CaInSn intermetallic [P63/mmc, no. 194], under 2 GPa by r2SCAN+SOC → N(E) within ~0.2 eV of EF 0.312 states/eV per atom
YCoIn5 intermetallic [P4/mmm, no. 123], ε_[001] = +1.6%, uniaxial by BLYP → N(E) within ~0.2 eV of EF 0.459 states/eV per atom, strain-induced change in total energy 1.222 meV/atom, uniaxial stress (+ tensile, − compressive) 0.975 GPa
Ta4Mo3 intermetallic [I4/mmm, no. 139], ε_[100] = -2%, uniaxial by r2SCAN meta-GGA → N(E) within ~0.2 eV of EF 0.783 states/eV per atom, strain-induced change in total energy 4.927 meV/atom, uniaxial stress (+ tensile, − compressive) -5.242 GPa
alpha-molybdenum monoboride, ε_[001] = +3%, uniaxial by r2SCAN+rVV10+SOC → N(E) within ~0.2 eV of EF 0.331 states/eV per atom
InB4P2As3 [Imm2] by r2SCAN meta-GGA → N(E) within ~0.2 eV of EF 0.094 states/eV per atom
HfZr3Sb2P2 [P3m1, no. 156], under biaxial strain of -1% in the (10-10) plane by r2SCAN+SOC → N(E) within ~0.2 eV of EF 0.233 states/eV per atom
LiMgIr4Sn4 intermetallic [Pmm2, no. 25], +1.5% (001) biaxial strain, out-of-plane dimension fixed by BLYP → N(E) within ~0.2 eV of EF 0.447 states/eV per atom
Fe4PtNi [Cmmm], -1.6% biaxial strain in the (001) plane by GGA-PBEsol → N(E) within ~0.2 eV of EF 0.929 states/eV per atom, spin polarization ratio near the Fermi energy -25.52 %, maximum spin magnetic moment on a single atom 2.572 μ_B, strain-induced change in total energy 2.812 meV/atom, mean in-plane stress σ∥ (positive = tensile) -2.284 GPa
TiFe2CoNi intermetallic [P4mm, no. 99] by r2SCAN meta-GGA → N(E) within ~0.2 eV of EF 0.843 states/eV per atom, spin polarization ratio near the Fermi energy -65.11 %, maximum spin magnetic moment on a single atom 3.126 μ_B
Hf2Co intermetallic [I4/mcm, no. 140] by HSE06 hybrid DFT → N(E) within ~0.2 eV of EF 0.706 states/eV per atom
Ca2RhPt3 intermetallic [R-3m, no. 166] by revTPSS → N(E) within ~0.2 eV of EF 0.419 states/eV per atom
titanium platinum cobalt germanide TiPt2CoGe2 [P-6m2, no. 187] by DFT-LDA → N(E) within ~0.2 eV of EF 0.986 states/eV per atom, spin polarization ratio near the Fermi energy -1.79 %, maximum spin magnetic moment on a single atom 0.168 μ_B
Ru2Al3 intermetallic [I4/mmm, no. 139] by GGA-PBEsol → N(E) within ~0.2 eV of EF 0.282 states/eV per atom
GdCr4C4 [I4/m] by r2SCAN meta-GGA → N(E) within ~0.2 eV of EF 0.494 states/eV per atom, spin polarization ratio near the Fermi energy 32.54 %, maximum spin magnetic moment on a single atom 6.769 μ_B
titanium niobium vanadium nitride TiNbV2N4 [P4/mmm, no. 123], under biaxial strain of +2% in the (110) plane by r2SCAN meta-GGA → N(E) within ~0.2 eV of EF 0.713 states/eV per atom, strain-induced change in total energy 14.46 meV/atom, mean in-plane stress σ∥ (positive = tensile) 12.40 GPa
Y2Ga2Ge2N [I4/mmm, no. 139], under 5 GPa by r2SCAN-L → N(E) within ~0.2 eV of EF 0.352 states/eV per atom